First-principles data

r2SCAN+rVV10 shifted to the HSE06 gap predicts that C12H21N2NaS (space group P-1, no. 2) has an index of refraction at 589 nm along a principal axis tilted 31° from b of 1.60, a refractive index at 589 nm nearly normal to the bc plane of 1.75 and a refractive index n for 589 nm light polarised at 8° to the c axis of 1.91. r2SCAN+U shifted to the HSE06 gap predicts that BaLa3Cr3TiO12 (space group Pmmm, no. 47) has an index of refraction along a at a wavelength of 589 nm of 2.31, a b-axis refractive index at 589 nm of 2.33 and a refractive index n in the crystallographic c direction at λ = 589 nm of 2.35. r2SCAN+rVV10 shifted to the HSE06 gap gives Nb4P2S21 (space group C2, no. 5) a refractive index n at 589 nm for polarisation normal to (100) of 2.58, a b-axis refractive index at 589 nm of 2.61 and a refractive index n in the crystallographic c direction at λ = 589 nm of 2.86. r2SCAN+rVV10 shifted to the HSE06 gap gives Tl3PmDy2Se6 (space group C2/m, no. 12) a b-axis refractive index at 589 nm of 2.97, an index of refraction along a at a wavelength of 589 nm of 2.97 and a refractive index along c* at a wavelength of 589 nm of 3.07. r2SCAN shifted to the HSE06 gap predicts that LaTaN2S (space group P4mm, no. 99) has an ordinary-ray index of refraction at a wavelength of 589 nm of 3.23 and a refractive index n in the crystallographic c direction at λ = 589 nm of 2.81. r2SCAN shifted to the HSE06 gap with spin–orbit coupling gives PaHTeS (space group R3m, no. 160) an ordinary-ray index of refraction at a wavelength of 589 nm of 4.79 and a refractive index n in the crystallographic c direction at λ = 589 nm of 3.72. r2SCAN shifted to the HSE06 gap gives BaPO3F (space group P21/c, no. 14) a refractive index n at 36° from [100] (λ = 589 nm) of 1.62, a b-axis refractive index at 589 nm of 1.63 and a refractive index n for 589 nm light polarised at 51° to the c axis of 1.63. r2SCAN+rVV10 shifted to the HSE06 gap predicts that NpSnCl5 (space group P21/m, no. 11) has a refractive index n at 41° from [100] (λ = 589 nm) of 2.00, a refractive index n for 589 nm light polarised at 40° to the c axis of 2.08 and a b-axis refractive index at 589 nm of 2.11. r2SCAN+rVV10 shifted to the HSE06 gap predicts that C7H4Cu2N6 (space group P212121, no. 19) has an index of refraction along a at a wavelength of 589 nm of 1.95, a b-axis refractive index at 589 nm of 2.10 and a refractive index n in the crystallographic c direction at λ = 589 nm of 2.14. r2SCAN shifted to the HSE06 gap gives La2CuAlS5 (space group Cmc21, no. 36) an index of refraction along a at a wavelength of 589 nm of 2.95, a b-axis refractive index at 589 nm of 2.92 and a refractive index n in the crystallographic c direction at λ = 589 nm of 2.90. r2SCAN+U shifted to the HSE06 gap predicts that Fe-langasite Sr3Fe3SbSi2O14 has an ordinary-ray index of refraction at a wavelength of 589 nm of 1.83 and a refractive index n in the crystallographic c direction at λ = 589 nm of 1.87. r2SCAN+rVV10 shifted to the HSE06 gap gives CsInAl2Br8 (space group R-3) an ordinary-ray index of refraction at a wavelength of 589 nm of 1.88 and a refractive index n in the crystallographic c direction at λ = 589 nm of 1.87. r2SCAN shifted to the HSE06 gap predicts that Sr2V2O7 (space group P-1, no. 2) has a refractive index n for 589 nm light polarised at 18° to the c axis of 1.97, a refractive index n at 54° from [100] (λ = 589 nm) of 2.03 and an index of refraction at 589 nm along a principal axis tilted 29° from b of 2.04. r2SCAN shifted to the HSE06 gap gives BiCrPoO6 (space group P-31c, no. 163) an ordinary-ray index of refraction at a wavelength of 589 nm of 3.24 and a refractive index n in the crystallographic c direction at λ = 589 nm of 2.86. r2SCAN shifted to the HSE06 gap with spin–orbit coupling gives BiZnF5 (space group C2/c, no. 15) a refractive index n in the crystallographic c direction at λ = 589 nm of 1.66, a b-axis refractive index at 589 nm of 1.66 and a refractive index n at 589 nm for polarisation normal to (100) of 1.70. r2SCAN+rVV10 shifted to the HSE06 gap gives C15H17ClN2O (space group P-1, no. 2) a refractive index n at 8° from [100] (λ = 589 nm) of 1.59, an index of refraction at 589 nm along a principal axis tilted 25° from b of 2.03 and a refractive index n for 589 nm light polarised at 37° to the c axis of 2.59. r2SCAN+U shifted to the HSE06 gap predicts that MnZrO3 (space group R-3, no. 148) has an ordinary-ray index of refraction at a wavelength of 589 nm of 2.12 and a refractive index n in the crystallographic c direction at λ = 589 nm of 2.03. r2SCAN+U+rVV10 shifted to the HSE06 gap gives NaMnInCl6 (space group P42nm, no. 102) an ordinary-ray index of refraction at a wavelength of 589 nm of 1.83 and a refractive index n in the crystallographic c direction at λ = 589 nm of 1.85. r2SCAN+rVV10 shifted to the HSE06 gap gives Tl3La3ZrS8 (space group R-3m, no. 166) an ordinary-ray index of refraction at a wavelength of 589 nm of 2.75 and a refractive index n in the crystallographic c direction at λ = 589 nm of 2.81. r2SCAN+rVV10 shifted to the HSE06 gap gives K2PoCl8 (space group C2/m, no. 12) a b-axis refractive index at 589 nm of 1.78, a refractive index n at 23° from [100] (λ = 589 nm) of 1.79 and a refractive index n for 589 nm light polarised at 49° to the c axis of 2.07. r2SCAN+rVV10 shifted to the HSE06 gap predicts that C13H11NO4 (space group P-1, no. 2) has a refractive index n at 54° from [100] (λ = 589 nm) of 1.54, an index of refraction at 589 nm along a principal axis tilted 45° from b of 1.86 and a refractive index n at 44° from [100] (λ = 589 nm) of 2.61. r2SCAN+rVV10 shifted to the HSE06 gap gives FrKH2 (space group R-3m, no. 166) an ordinary-ray index of refraction at a wavelength of 589 nm of 1.80 and a refractive index n in the crystallographic c direction at λ = 589 nm of 1.81. r2SCAN shifted to the HSE06 gap gives SrCa2SnH2 (space group Cmcm, no. 63) an index of refraction along a at a wavelength of 589 nm of 3.74, a b-axis refractive index at 589 nm of 3.71 and a refractive index n in the crystallographic c direction at λ = 589 nm of 3.82. r2SCAN shifted to the HSE06 gap predicts that CsF5 (space group P63/mmc, no. 194) has an ordinary-ray index of refraction at a wavelength of 589 nm of 1.33 and a refractive index n in the crystallographic c direction at λ = 589 nm of 2.15.